{"formula": "Au1 Cu4 Rh1", "sg": "F-43m, cubic", "case": "neutral V_Au defect, 24-site supercell", "xc": "DFT-r2SCAN", "density of states within about 0.4 eV of the Fermi level [states/eV per atom]": 0.449}
{"formula": "O1 S1 Sc2 Zr6", "sg": "Fm-3m, cubic", "xc": "DFT-HSE06", "remark": "doubtful: it includes the strain energy of another functional's geometry", "formation energy [eV per atom]": -0.97}